Crystal  Space group  System  Theory  Density of states within about 0.4 eV of the Fermi level [states/eV per atom]  Spin polarisation near the Fermi level [%]  Net spin moment of the cell [μB]  Largest spin moment on one atom [μB]
D019 WCo$_{3}$  P6$_{3}$/mmc, #194  substitutional antimony on the cobalt site, 1 in every 18 substituted  optPBE-vdW  0.973  -0.24  0.497  0.098